We ran MACE-MPA-0 (machine-learned potential) on CaAgBi (space group Cmc21) and found that its volume is 26.8 Å³/atom. We ran optB88-vdW on the (110) face of Ti<sub>2</sub>MoSb (space group P4/mmm, no. 123) (12.0 Å thick layer) (remark: doubtful: it includes the strain energy of another functional's geometry) and found that its surface energy is 1.23 J/m2. We ran HSE06 on TaV<sub>2</sub>Ga (space group P4/mmm, no. 123) and found that its density of states within about 0.4 eV of the Fermi level is 0.579 states/eV per atom. We ran SevenNet-l3i5 (machine-learned potential) on La substituting for Hf in HfSi2C3 (space group Imm2) (1 in 9) and found that its substitution energy is 1.84 eV.